Simulation summary

Calculations on Li2CrTi2S6 (space group #12) with r²SCAN yield an electron effective mass of 1.60 m_0. Calculations on YAuZnGa2 (space group #119) with r²SCAN yield an optical dielectric constant (real part, 633 nm) of -0.64 and an ε_2 at 633 nm of 15. With r²SCAN, we obtain for Ti5Fe4Al (space group #123) a CIE L* of 77, a CIELAB a* of 1, a yellowness (b*) of 2 and a metric chroma C*_ab of 3. With r2SCAN+rVV10, we obtain for AcGaS3 (space group #12) a calculated direct band gap with SOC of 2.21 eV. Calculations on Au5InGe (space group P4/mmm) with r²SCAN yield a ⟨V_Bader⟩(Au) of 20.5 Å³, a ⟨V_Bader⟩(In) of 15.7 Å³ and a ⟨V_Bader⟩(Ge) of 13.4 Å³. Calculations on Pd6Ge2Si (space group #189) with r²SCAN yield an electronic density of states at the Fermi level N(E_F) of 0.21 per eV per atom. With r²SCAN, we obtain for SrCuGe (space group #109) a Sr 4d partial density of states at the Fermi level per eV per Sr atom of 0.29, a Cu 3d partial density of states at the Fermi level per eV per Cu atom of 0.14, a Ge 4s partial density of states at the Fermi level per eV per Ge atom of 0.012 and a Ge 4p partial density of states at the Fermi level per eV per Ge atom of 0.74. With r²SCAN, we obtain for BaYPd4In2 (space group #187) an average volume per atom of 22.9 Å³/atom. With r2SCAN+rVV10, we obtain for C7H9N (space group P43) an average Bader charge of C of 0.01 e, an average Bader charge of H of 0.12 e and an average Bader charge of N of -1.15 e. With r2SCAN+rVV10, we obtain for Ba3Ta2Se8 (space group P2) an electron effective mass m_e* at 10° to [101] of 0.42 m_0, an electron effective mass along [010] of 0.47 m_0 and an electron effective mass m_e* at 8° to [10−1] of 0.70 m_0. Calculations on La3Pd2CuIn3 (space group #189) with r²SCAN yield a Drude plasma frequency of 3.22 eV, an rms electron group velocity at E_F of 3.85 ×10⁵ m/s, a bulk resistivity × electron mean free path of 20.2 ×10⁻¹⁶ Ω m², a minimum plasma frequency of 2.43 eV, a max. plasma freq. of 4.40 eV and a resistivity scaling figure of merit ρλ for the best axis of 11.5 ×10⁻¹⁶ Ω m². Calculations on Sr2Zn5In (space group Cmcm) with r²SCAN yield an average Bader charge of Sr of 1.34 e, an average Bader charge of Zn of -0.37 e and an average Bader charge of In of -0.84 e. With r²SCAN, we obtain for Sc2IrAgC (space group P4/mmm) a ħω_p (intraband, unscreened) of 3.38 eV, a minimum unscreened plasma energy over polarizations of 3.29 eV, a lowest plasmon excitation energy of 13.50 eV, a solar absorptance of an opaque sample of 49 %, a T_vis of a 10 nm film of 31 % and a bandwidth of hyperbolic dispersion of 0.00 eV. Calculations on Cs3Rb2VF9 (space group #2) with HSE06 yield a calculated smallest direct band-gap energy E_g,dir of 3.41 eV. With r²SCAN, we obtain for the 99Ru Mössbauer spectrum of SrRu2Sn3 (space group #63) a ruthenium isomer shift referenced to metallic ruthenium of -0.65 mm/s, a signed quadrupole coupling constant (QCC) of Ru of 0.23 mm/s, a V_zz at the Ru nucleus of 2.96 ×10²¹ V/m² and an EFG asymmetry parameter η at the Ru site of 0.89. With HSE06, we obtain for FrNiVF6 (space group #74) a calculated smallest direct band-gap energy E_g,dir of 3.73 eV and a calculated E_g^SOC of 3.71 eV. Calculations on RbMgCd3Sb3 (space group #25) with r2SCAN+rVV10 yield a number of electrons in occupied 5p states per Sb atom of 4.6 and a normalized first moment of the occupied Sb 5p projected density of states about the VBM of -2.24 eV. With r2SCAN+U, we obtain for Bi17W3O33 (space group #1) a magnetization of 0.014 T. Calculations on VMoTe4 (space group #187) with r2SCAN+rVV10 yield a V–Te nearest-neighbor distance of 2.70 Å and a Mo–Te nearest-neighbor distance of 2.73 Å. With r2SCAN+U shifted to the HSE06 gap, we obtain for Sr2W3O10 (space group #12) a calculated absorption edge offset above E_g of 0.20 eV, a direct absorption edge (α = 10 μm⁻¹) of 2.87 eV, a direct absorption coefficient at 589 nm of 3.8 per μm and a η_max of an ideal 0.5 μm thick solar cell (direct transitions only) of 20.9 %. With r²SCAN, we obtain for MgZnO2 (space group #156) a K/G of 2.95, a speed of sound (longitudinal) of 6.81 km/s, a transverse wave speed c_T of 3.29 km/s, a mean sound speed of 3.70 km/s, a Debye temperature of 484 K and a minimum lattice thermal conductivity κ_min of 1.4 W/m-K. Calculations on GdNiSn (space group Pnma) with r²SCAN yield a ⟨V_Bader⟩(Gd) of 18.3 Å³, a ⟨V_Bader⟩(Ni) of 18.3 Å³ and a ⟨V_Bader⟩(Sn) of 25.4 Å³. Calculations on Sc4W2Sn3C3 (space group #15) with r²SCAN yield an average Bader charge of Sc of 1.58 e, an average Bader charge of W of 0.90 e, an average Bader charge of Sn of -0.79 e and an average Bader charge of C of -1.91 e. With r²SCAN, we obtain for RbAg(NO3)2 (space group #14) an E_form of -0.68 eV atom⁻¹. Calculations on ScAg3Zn2 (space group #194) with r²SCAN yield a bandwidth of hyperbolic dispersion of 0.00 eV and an absorptive part ε_2 of the interband dielectric function averaged from 800 to 2500 nm of 39. Calculations on La2AgZn4In3 (space group #115) with r²SCAN yield a reflectance at 450 nm of 50 %, a reflectance at 550 nm of 55 %, a reflectance at 633 nm of 57 % and a reflectance at 650 nm of 56 %. With r²SCAN, we obtain for Mn2Rh (space group #63) a ρλ along the worst axis of 46.9 ×10⁻¹⁶ Ω m². Calculations on GdNi12B6 (space group #166) with r²SCAN yield an elastic shear modulus of 107 GPa, a Young's modulus of elasticity of 274 GPa, a Poisson's ratio ν of 0.29, a crystal density of 8.18 g/cc, a bulk modulus B of 213 GPa and an elastic anisotropy index Aᵁ of 0.16. With r²SCAN, we obtain for Rh2InSi (space group Cmcm) a ⟨V_Bader⟩(Rh) of 17.2 Å³, a ⟨V_Bader⟩(In) of 15.3 Å³ and a ⟨V_Bader⟩(Si) of 10.4 Å³. Calculations on Ra(OH)At·4H2O (space group #2) with r2SCAN+rVV10 yield an O–H nearest-neighbor distance of 0.97 Å, a H–At nearest-neighbor distance of 2.69 Å and a Ra–O nearest-neighbor distance of 2.83 Å. With r2SCAN+U, we obtain for Na3NiO3 (space group #2) a number of electrons in occupied 3d states per Ni atom of 8.0, a normalized first moment of the occupied Ni 3d projected density of states about the VBM of -3.92 eV, a number of electrons in occupied 2p states per O atom of 5.2 and a normalized first moment of the occupied O 2p projected density of states about the VBM of -1.81 eV. With r²SCAN, we obtain for La2Mg4NiRh (space group #38) a bandwidth of hyperbolic dispersion of 0.00 eV and an absorptive part ε_2 of the interband dielectric function averaged from 800 to 2500 nm of 32.